Relaxed structures from a DFT study of BCl3 adsorbed on hydroxylated MgO(111), with 13.1 bridging OH per nm²

They can include metastable forms and reference structures, such as a clean host or a free molecule. Learned potentials proposed many of the starting structures, and made any amorphous part.

A slab (BCl3H24Mg36O48), relaxed in r2SCAN+rVV10 with the first 36 atoms held:
112
Lattice="10.2758 0 0 -5.1379 8.8991 0 0 0 30" pbc="T T F"
H 0.854 1.482 5
H 5.992 1.482 5
H 3.423 2.966 5
H 8.561 2.966 5
H 0.854 4.449 5
H 5.992 4.449 5
H -1.714 5.932 5
H 3.423 5.932 5
H 0.854 7.415 5
H 5.992 7.415 5
H -1.714 8.898 5
H 3.424 8.898 5
O 0.855 1.48 5.954
O 5.993 1.48 5.954
O 3.424 2.963 5.954
O 8.562 2.963 5.954
O 0.855 4.446 5.954
O 5.993 4.446 5.954
O -1.714 5.929 5.954
O 3.424 5.929 5.954
O 0.855 7.412 5.954
O 5.993 7.412 5.954
O -1.714 8.896 5.954
O 3.424 8.896 5.954
Mg 2.567 1.48 7.016
Mg 7.705 1.48 7.016
Mg -0.002 2.963 7.016
Mg 5.136 2.963 7.016
Mg 2.567 4.446 7.016
Mg 7.705 4.446 7.016
Mg -0.002 5.93 7.016
Mg 5.136 5.93 7.016
Mg -2.57 7.413 7.016
Mg 2.567 7.413 7.016
Mg -0.002 8.896 7.016
Mg 5.136 8.896 7.016
O 4.28 1.482 8.231
O 9.419 1.478 8.232
O 1.712 2.962 8.23
O 6.852 2.968 8.237
O -0.859 4.448 8.237
O 4.277 4.446 8.229
O 1.704 5.931 8.239
O 6.85 5.931 8.239
O -0.861 7.413 8.24
O 4.278 7.414 8.231
O -3.423 8.889 8.241
O 1.712 8.898 8.231
Mg 3.426 0.007 9.447
Mg 8.562 2.953 9.444
Mg 0.863 4.442 9.445
Mg 5.978 4.435 9.433
Mg -1.712 5.932 9.442
Mg 0.864 7.421 9.445
Mg 5.983 7.42 9.44
Mg 0.856 1.48 9.454
Mg 5.995 1.482 9.454
Mg 3.421 2.963 9.454
Mg 3.415 5.929 9.451
Mg 3.423 8.898 9.455
O 5.144 0.006 10.637
O 0.002 2.957 10.635
O 5.119 5.929 10.629
O 2.568 1.476 10.656
O 7.709 1.486 10.659
O 5.139 2.969 10.655
O 2.561 4.449 10.657
O -2.557 4.471 10.675
O -0.035 5.934 10.685
O -2.559 7.379 10.709
O 2.565 7.414 10.657
O -5.132 8.89 10.662
Mg -0.829 4.399 11.817
Mg 6.76 5.886 11.777
Mg -0.801 7.469 11.834
Mg 1.708 0.021 11.902
Mg 4.278 1.486 11.892
Mg 9.413 1.489 11.905
Mg 1.708 2.973 11.903
Mg 6.842 2.954 11.912
Mg 4.27 4.436 11.901
Mg 1.724 5.937 11.912
Mg 4.288 7.42 11.884
Mg 1.725 8.897 11.905
O 0.848 1.49 12.94
O 5.987 1.468 12.94
O -1.715 3.009 12.911
O 3.417 2.96 12.941
O 0.821 4.473 12.906
O 6.003 4.458 12.913
O 3.452 5.941 12.938
O -4.202 7.376 12.939
O 0.848 7.41 12.926
O -1.713 8.874 12.918
O 3.447 8.892 12.942
H -2.501 6.89 13.444
O -1.846 6.152 13.544
H 8.543 0.001 13.897
H 0.86 1.49 13.895
H 5.99 1.485 13.895
H 3.429 2.966 13.896
H -1.641 3.121 13.861
H 0.692 4.464 13.857
H 6.069 4.595 13.86
H 3.407 5.924 13.892
H 5.87 7.261 13.872
H 0.702 7.433 13.875
H -1.564 8.866 13.867
B -1.754 6.036 14.991
Cl -0.845 4.523 15.565
Cl 6.783 5.981 15.743
Cl -0.879 7.545 15.727
